[DFT (PBEsol)] NbMoN2 (#187), Ta_Nb defect, 1 out of 8: density of states within about 0.4 eV of the Fermi level = 0.402 states/eV per atom
[r2SCAN meta-GGA] ordered Ba0.5Sr0.5NbO3 (#123), V_Nb^× defect, 30-atom supercell: density of states within about 0.4 eV of the Fermi level = 0.103 states/eV per atom
[DFT-LDA] MoSn3S8 (#166), Br_S defect (next to 3 Sn), 12.5% Br doping: density of states within about 0.4 eV of the Fermi level = 0.368 states/eV per atom
[DFT (PBEsol)] Sr2RuNbO6 (#87), V_O^× defect (6-fold site), 30-atom supercell: density of states within about 0.4 eV of the Fermi level = 0.318 states/eV per atom, spin polarisation near the Fermi level = -56.14 %, net spin moment of the cell = 2.969 μB, largest spin moment on one atom = 1.088 μB
[DFT-LDA] ordered W0.5Mo0.5Al5 (#149), Pb_Al defect (site 1 of 5), 3.33% Pb doping: density of states within about 0.4 eV of the Fermi level = 0.215 states/eV per atom
[DFT (PBE)] PtCuAl3 (#156), Fe_Pt defect, biaxial ε∥ = +2% on (0001), doping level 1/9: density of states within about 0.4 eV of the Fermi level = 0.226 states/eV per atom
[RPBE] ordered HfTa0.5Nb0.5N2 (#156), V_N^× defect (next to 3 Hf and 3 Ta), 32-atom supercell: density of states within about 0.4 eV of the Fermi level = 0.303 states/eV per atom
[DFT (PBE)] Ti2AlN MAX phase, O_i^× defect, 32-atom supercell: density of states within about 0.4 eV of the Fermi level = 0.420 states/eV per atom
[DFT-LDA] TiVSiGe (#25), In_Si defect, 12.5% In doping: density of states within about 0.4 eV of the Fermi level = 0.689 states/eV per atom
[DFT (PBE)] IrCo2NiAl4 (#47), Cu_Co defect (site 1 of 2), 25% Cu doping: density of states within about 0.4 eV of the Fermi level = 0.455 states/eV per atom, net spin moment of the cell = 0.004 μB, largest spin moment on one atom = 0.002 μB
[LAK] Hf3ZrN4 (P4/mmm): density of states within about 0.4 eV of the Fermi level = 0.302 states/eV per atom
[r2SCAN meta-GGA] Ge2SbGaTe5 (#156): density of states within about 0.4 eV of the Fermi level = 0.291 states/eV per atom
[DFT (PBEsol)] Ta3V3AsP5 (#8): density of states within about 0.4 eV of the Fermi level = 0.327 states/eV per atom
[DFT (PBE)] ZrCuSiAs (#129), Ge_Si defect, +2% biaxial strain in the (001) plane (indexed on the ordered cell), 12.5% Ge doping: density of states within about 0.4 eV of the Fermi level = 0.187 states/eV per atom
[TPSS] Pd3Au2Ag (Amm2): density of states within about 0.4 eV of the Fermi level = 0.573 states/eV per atom
[DFT (PBE)] InGaNAs (P3m1), S substituting for As, 25% S: density of states within about 0.4 eV of the Fermi level = 0.254 states/eV per atom